(H₃O)₄HfIrF₁₂ (space group No. 2); r2SCAN+rVV10; elastic shear modulus: 10 GPa; modulus of elasticity: 25 GPa
Zn₂V₂O₇ (space group No. 227); DFT (r2SCAN); elastic shear modulus: 92 GPa; modulus of elasticity: 238 GPa
CaMg₃O₄ (space group No. 65); DFT (r2SCAN); elastic shear modulus: 108 GPa; modulus of elasticity: 262 GPa
rutile-type FeO₂; DFT (r2SCAN); elastic shear modulus: 71 GPa; modulus of elasticity: 181 GPa
In₂₄IrAs₇Se₂₄ (space group No. 8); r2SCAN+rVV10; elastic shear modulus: 16 GPa; modulus of elasticity: 42 GPa
FePd₂Se₂ (space group No. 72); DFT (r2SCAN); elastic shear modulus: 33 GPa; modulus of elasticity: 89 GPa
RaNb8O14 (space group Pbam); DFT (r2SCAN); elastic shear modulus: 114 GPa; modulus of elasticity: 286 GPa
ThHfZr₂C₄ (space group No. 160); DFT (r2SCAN); elastic shear modulus: 138 GPa; modulus of elasticity: 337 GPa
Mg6TiO8 (space group Fm-3m); r2SCAN+U; elastic shear modulus: 109 GPa; modulus of elasticity: 262 GPa
Mn₂Fe(CN)₆ (space group No. 162); DFT (r2SCAN); elastic shear modulus: 31 GPa; modulus of elasticity: 82 GPa
KTbTe₂ (space group No. 166); DFT (r2SCAN); elastic shear modulus: 19 GPa; modulus of elasticity: 48 GPa
Zr₃Al₂ (space group No. 136); DFT (r2SCAN); elastic shear modulus: 69 GPa; modulus of elasticity: 172 GPa
PbNi₈Co₃(PO₄)₈ (space group No. 1); r2SCAN+U; elastic shear modulus: 44 GPa; modulus of elasticity: 115 GPa
NbGaGe (space group No. 43); r2SCAN+rVV10; elastic shear modulus: 105 GPa; modulus of elasticity: 256 GPa
ordered Sr₁.₇₅Ca₀.₂₅MnFeO₆ (space group No. 160); DFT (r2SCAN); elastic shear modulus: 105 GPa; modulus of elasticity: 264 GPa
GdAl₃ (space group No. 194); DFT (r2SCAN); elastic shear modulus: 48 GPa; modulus of elasticity: 117 GPa
La₆Ir₃Ag (space group No. 11); r2SCAN+rVV10; elastic shear modulus: 15 GPa; modulus of elasticity: 42 GPa
Pt₄Te₃I₄ (space group No. 2); r2SCAN+rVV10; elastic shear modulus: 11 GPa; modulus of elasticity: 28 GPa
stumpflite (PtSb); r2SCAN+rVV10; elastic shear modulus: 36 GPa; modulus of elasticity: 99 GPa
Y₃VO₆ (space group No. 148); r2SCAN+U; elastic shear modulus: 26 GPa; modulus of elasticity: 73 GPa
Sc₃CuGa₂ (space group No. 164); r2SCAN+rVV10; elastic shear modulus: 45 GPa; modulus of elasticity: 116 GPa
Sc₃SiTe₂ (space group No. 164); r2SCAN+rVV10; elastic shear modulus: 44 GPa; modulus of elasticity: 110 GPa
WSiO₅ (space group No. 85); DFT (r2SCAN); elastic shear modulus: 55 GPa; modulus of elasticity: 120 GPa
AgCdGaTe₃ (space group No. 122); r2SCAN+rVV10; elastic shear modulus: 16 GPa; modulus of elasticity: 42 GPa
Rb₂SrNb₂O₇ (space group No. 139); DFT (r2SCAN); elastic shear modulus: 47 GPa; modulus of elasticity: 120 GPa
La₂Pd₂O₇ (space group No. 227); r2SCAN+rVV10; elastic shear modulus: 77 GPa; modulus of elasticity: 203 GPa
HgMnCl₄ (space group No. 10); r2SCAN+rVV10; elastic shear modulus: 8 GPa; modulus of elasticity: 21 GPa
Cu₄Hg₈Ga₃NbS₁₆ (space group No. 82); DFT (r2SCAN); elastic shear modulus: 22 GPa; modulus of elasticity: 60 GPa
La₄Bi₃Te (space group No. 166); r2SCAN+rVV10; elastic shear modulus: 31 GPa; modulus of elasticity: 78 GPa
Mg₂Ni₃Si (space group No. 166); r2SCAN+rVV10; elastic shear modulus: 85 GPa; modulus of elasticity: 214 GPa
Mg₈In₇RuF₄₀ (space group No. 5); DFT (r2SCAN); elastic shear modulus: 40 GPa; modulus of elasticity: 105 GPa
GdYAl (space group No. 62); DFT (r2SCAN); elastic shear modulus: 25 GPa; modulus of elasticity: 65 GPa